Calculated properties

| Crystal | Symmetry | System | Theory | Result |
|---|---|---|---|---|
| SrAu10Zn2 | P-1, #2 | - | BEEF-vdW | density of states N(E) averaged over approximately EF ± 0.4 eV 0.287 states/eV per atom |
| HfB12 | Fm-3m, #225 | C_B, 8.33% C-doped | optB86b-vdW | density of states N(E) averaged over approximately EF ± 0.4 eV 0.118 states/eV per atom |
| Sc5ZrRu6 | Immm | - | r2SCAN meta-GGA | density of states N(E) averaged over approximately EF ± 0.4 eV 0.746 states/eV per atom |
| tetragonal Cr2B | - | - | MN12-SX | density of states N(E) averaged over approximately EF ± 0.4 eV 0.381 states/eV per atom |
| Sc3Pd2In4 | P-6, #174 | Sc_Pd⁰ (next to 3 In and 6 Sc), 27 atoms per supercell | r2SCAN meta-GGA | density of states N(E) averaged over approximately EF ± 0.4 eV 0.508 states/eV per atom |
| GeSn2C3 | P1, #1 | - | r2SCAN+rVV10 | density of states N(E) averaged over approximately EF ± 0.4 eV 0.221 states/eV per atom |
| Ti2Mn3Si | P63/mmc, #194 | V_Mn⁰, 36 atoms per supercell | SOGGA | density of states N(E) averaged over approximately EF ± 0.4 eV 1.119 states/eV per atom |
| Zr4IrGa | P4/mcc, #124 | V_Zr⁰, 24 atoms per supercell | r2SCAN meta-GGA | density of states N(E) averaged over approximately EF ± 0.4 eV 1.057 states/eV per atom |
| Sc2Zr3N4 | P-3m1, #164 | Ti_Sc, substituted fraction x = 1/8 | HSE06 hybrid DFT | density of states N(E) averaged over approximately EF ± 0.4 eV 0.275 states/eV per atom; spin polarization P close to the Fermi level -2.41 %; highest spin moment of any atom 0.045 Bohr magnetons |
| MgPd2Au5 | Pbam, #55 | - | OFR2 | density of states N(E) averaged over approximately EF ± 0.4 eV 0.277 states/eV per atom |
| NiAs-type AlP | P63/mmc, #194 | Si_P, substituted fraction x = 1/24 | HSE06 hybrid DFT | density of states N(E) averaged over approximately EF ± 0.4 eV 0.132 states/eV per atom |
| HfPdCuGa | F-43m, #216 | Mo_Hf, substituted fraction x = 1/8 | HISS | density of states N(E) averaged over approximately EF ± 0.4 eV 0.207 states/eV per atom |